Q: What does PBE give for Tl3AsSe2S (space group Cm)?
A: The orientationally averaged effective hole mass (harmonic average) is 0.472 m₀ and the formation energy referenced to the R3m phases of Tl3AsSe3 and Tl3AsS3 is 0.647 meV per atom.

Task: estimate the PBE result for a neutral Bi vacancy defect in Sr4Bi3 (space group I-43d) (28-atom cell, Bi-rich).
Answer: formation energy 0.65 eV

Q: What does PBE give for CuTaO3 (space group Cmcm)?
A: The a-axis lattice constant is 8.041 Å, the cell length b is 7.530 Å and the c-axis length is 5.502 Å.

Task: estimate the PBEsol result for MgCdZnO3 (space group P21).
Answer: a-axis lattice constant 3.366 Å, cell length b 5.200 Å and c-axis length 9.128 Å

Task: estimate the PBEsol result for L11 NiCu (10-10) (5.0 Å film).
Answer: electron work function 4.87 eV

Task: estimate the r²SCAN result for a neutral Zr-on-Ni antisite in Zr2Ni (space group I4/mcm) (24-atom cell).
Answer: D(E) averaged from about 0.4 eV below to about 0.4 eV above EF 1.008 states/eV per atom

Task: estimate the PBE+D3(BJ) result for Hf3S2Se2Te2 (space group C2/m).
Answer: average layer spacing d_avg 6.360 Å

Q: What does r²SCAN give for Hf2ZrAl (space group Pmm2)?
A: The D(E) averaged from about 0.4 eV below to about 0.4 eV above EF is 0.851 states/eV per atom.